Simulation summary

| Crystal | Symmetry | Functional | Result |
|---|---|---|---|
| Na4PdPtTe4 | Pmc21 | r2SCAN+rVV10 | mean atomic volume 26.8 Å3/atom |
| Lu2Fe3Si4 | Cmcm | DFT-r2SCAN | B_0 126 GPa |